Computed values

compound & space group & functional & result \\
\hline
CaZr3N4 & P63/mmc & r2SCAN & colour parameter L* 75; a* 28; yellowness (b*) 50; chroma in the CIE L*a*b* colour space 57 \\
C20H30Cl2O2P2Pt & P-1 & r2SCAN+rVV10 & conduction-band effective mass 14° off the bc-plane normal 2.5 m₀; effective mass m$_n$* for electrons 9° away from the c axis 4.0 m₀; effective electron mass at 6° to the b* axis 17 m₀ \\
Hf$_3$Zr$_3$CoAl$_2$ & P$\bar{6}$2m, #189 & r2SCAN & Hf-site V$_{zz}$ 3.42 ×10²¹ V/m²; asymmetry parameter of the electric field gradient at Hf 0.89; absolute value of the nuclear quadrupole coupling constant of hafnium 278 MHz; max. NQR freq. (Hf) 54.6 MHz; Zr-site V$_{zz}$ -8.78 ×10²¹ V/m²; asymmetry parameter of the electric field gradient at Zr 0.37 \\
Sr2MnPd3As4 & P-4m2 & r2SCAN & number of 3d electrons per manganese atom in filled states 5.5; occupied Mn 3d band centre relative to E$_F$ -3.37 eV; number of 4d electrons per palladium atom in filled states 9.3; occupied Pd 4d band centre relative to E$_F$ -3.38 eV; number of 4s electrons per arsenic atom in filled states 1.7; occupied As 4s band centre relative to E$_F$ -11.24 eV \\
RbInSiO$_4$ & P31c, #159 & r2SCAN & energy separation between the two highest valence bands 0.00 eV \\
HgCrPuO6 & C2/c & r2SCAN+U & Cr-site V$_{zz}$ 1.92 ×10²¹ V/m²; asymmetry parameter of the electric field gradient at Cr 0.02; absolute value of the nuclear quadrupole coupling constant of chromium 6.96 MHz; max. NQR freq. (Cr) 3.48 MHz \\
Ag$_3$Mg$_4$Mo$_6$O$_{24}$ & P$\bar{1}$, #2 & HSE06 & maximum absolute site-projected moment within Ag spheres 0.19 μ_B \\
Ba$_3$As$_2$ & I$\bar{4}$2d, #122 & r2SCAN+rVV10 & nearest-neighbour bond length d(Ba–As) 3.19 angstrom \\
IrCuZn$_2$ & Cmmm, #65 & r2SCAN & formation energy -0.23 eV atom⁻¹ \\
Pd$_8$GaSe$_2$ & P$\bar{1}$, #2 & r2SCAN & Ga-site V$_{zz}$ 5.38 ×10²¹ V/m²; asymmetry parameter of the electric field gradient at Ga 0.36; absolute value of the nuclear quadrupole coupling constant of gallium 22.2 MHz; max. NQR freq. (Ga) 11.4 MHz; Se-site V$_{zz}$ 4.12 ×10²¹ V/m²; asymmetry parameter of the electric field gradient at Se 0.83 \\
MnNi$_8$ & I4/mmm, #139 & r2SCAN & number of 3d electrons per manganese atom in filled states 5.7; occupied Mn 3d band centre relative to E$_F$ -2.58 eV; number of 3d electrons per nickel atom in filled states 8.8; occupied Ni 3d band centre relative to E$_F$ -2.23 eV \\
Pd$_8$AuAs$_2$ & C2/m, #12 & r2SCAN & As-site V$_{zz}$ -5.05 ×10²¹ V/m²; asymmetry parameter of the electric field gradient at As 0.93; absolute value of the nuclear quadrupole coupling constant of arsenic 38.0 MHz; max. NQR freq. (As) 21.6 MHz \\
CrPd8Pt2 & C2/m & r2SCAN & DOS at E$_F$ with SOC 1.40 per eV per atom \\
SrAl$_3$CmO$_7$ & Cmm2, #35 & r2SCAN & Sr-site V$_{zz}$ -7.10 ×10²¹ V/m²; asymmetry parameter of the electric field gradient at Sr 0.24; absolute value of the nuclear quadrupole coupling constant of strontium 52.4 MHz; max. NQR freq. (Sr) 8.69 MHz \\
YRh$_2$Ir$_3$ & P6/mmm, #191 & r2SCAN & distance between nearest iridium atoms 2.61 angstrom; nearest-neighbour bond length d(Rh–Ir) 2.63 angstrom; nearest-neighbour bond length d(Y–Rh) 3.01 angstrom \\
elpasolite Rb$_2$NaGaF$_6$ & - & r2SCAN & convex hull distance ΔE$_{hull}$ 0.0 meV/atom; E$_{coh}$ 4.16 eV atom⁻¹; calculated density 4.27 g/cm³ \\
NpHI6 & C2/m & r2SCAN+rVV10 & electron density-of-states effective mass 6.8 m₀; effective density of states for electrons at T = 300 K 4.4e+20 cm^-3; CB1–CB2 separation within the CBM spin channel 0.14 eV; hole effective mass m$_h$* 1.1 m₀; valence band DOS mass 1.6 m₀; valence band effective density of states N$_v$ at 300 K 5.2e+19 cm^-3 \\
KMnCl$_3$ & P4/mbm, #127 & r2SCAN+U & stiffness coefficient c$_{11}$ 51.3 GPa; stiffness coefficient c$_{12}$ 21.7 GPa; stiffness coefficient c$_{13}$ 25.9 GPa; stiffness coefficient c$_{33}$ 63.9 GPa; stiffness coefficient c$_{44}$ 17.9 GPa; stiffness coefficient c$_{66}$ 20.5 GPa \\
La$_2$MgCoAl & P4/mmm, #123 & r2SCAN & number of 3p electrons per aluminum atom in filled states 2.3; occupied Al 3p band centre relative to E$_F$ -1.99 eV \\
NiC$_6$N$_2$H$_4$Br$_2$ & Pmc2$_1$, #26 & HSE06 & calculated VBM–CBM gap 2.77 eV \\
Zr6RuGa2 & P-62m & r2SCAN & bulk modulus 114 GPa \\
InNb4O5F & P4/mmm & r2SCAN & In 5s partial density of states at the Fermi level per eV per In atom 0.002; In 5p partial density of states at the Fermi level per eV per In atom 0.014; Nb 4d partial density of states at the Fermi level per eV per Nb atom 0.43; O 2p partial density of states at the Fermi level per eV per O atom 0.025; F 2p partial density of states at the Fermi level per eV per F atom 0.029 \\
LiPrGe & P$\bar{6}$2m, #189 & r2SCAN & bulk-to-shear modulus ratio 1.42; longitudinal speed of sound 4.54 km s⁻¹; transverse sound velocity 2.73 km s⁻¹; Debye sound velocity v$_D$ 3.02 km s⁻¹; T$_D$ 317 K; κ$_{min}$ 0.69 W/mK \\
Cs$_3$Sr(BO$_3$)$_2$ & P$\bar{3}$m1, #164 & r2SCAN & mean Bader atomic volume of cesium 34.5 Å³; mean Bader atomic volume of strontium 17.0 Å³; mean Bader atomic volume of boron 1.7 Å³; mean Bader atomic volume of oxygen 17.9 Å³ \\